Ca5Y2S8 [Immm], ion: Ca, by: vacancy, directions: 3 by r2SCAN (on a learned potential's structures, which DFT didn't relax again where its forces were small, with any size correction from that potential's own relaxations) => calcium vacancy migration energy for three-dimensional diffusion 1.52 eV